Computed values

| Formula | Symmetry | System | Method | Result |
|---|---|---|---|---|
| ZrMoS$_4$ | P-6m2 | Nb-for-Mo substitution, 25% Nb | PBE+D3(BJ) | electronic DOS in a window of about ±0.4 eV centered on the Fermi energy 0.297 states/eV per atom |
| RuFe$_2$Ni | P4/mmm | (1 1 0) face, 8.4 Å film | PBE | electronic DOS in a window of about ±0.2 eV centered on the Fermi energy 1.455 states/eV per atom; spin polarisation in the vicinity of the Fermi level 0.86 %; maximum atom-resolved spin moment 2.920 μ_B |